Calculated properties

When Bi (phase not stated) is measured, the mean surface energy is 0.55 J/m² (523 K). PET-MAD-S 1.6 (machine-learned potential) predicts that the rhombohedral elemental bismuth (10$\bar{1}$1) surface (11.3 Å thick) has a γ$_{surf}$ of 0.35 J m⁻².
SevenNet-l3i5 (machine-learned potential) predicts that a (100)-oriented surface of tetragonal ZnSO$_4$ (zinc(II) sulfate) [I$\bar{4}$] (10.0 Å thick) has a γ$_{surf}$ of 0.34 J m⁻².
r²SCAN gives the cubic AsLiRh$_2$ (110) surface [Fm$\bar{3}$m] (8.3 Å thick) a γ$_{surf}$ of 1.10 J m⁻².
PW91 gives the (101) surface of SrFe2As2 [I4/mmm] (3.7 Å film) (remark: doubtful: it includes the strain energy of another functional's geometry) a γ$_{surf}$ of 1.09 J m⁻².
r²SCAN gives the monoclinic Al$_4$TaTi (100) surface [P2/m] (12.1 Å thick) (remark: doubtful: it includes the strain energy of another functional's geometry) a γ$_{surf}$ of 1.84 J m⁻².
PET-MAD-S 1.6+D3(BJ) (machine-learned potential) predicts that the rhombohedral STeZn$_2$ (11$\bar{2}$0) surface [R3m] (6.2 Å thick) has a γ$_{surf}$ of 0.50 J m⁻².
WC predicts that the monoclinic FePtSi$_2$ (001) surface [P2$_1$] (9.4 Å thick) (remark: doubtful: it includes the strain energy of another functional's geometry) has a γ$_{surf}$ of 1.96 J m⁻².
GGA-PBE predicts that the phenacite-type trigermanium tetranitride (0001) surface (4.7 Å thick) has a γ$_{surf}$ of 2.00 J m⁻².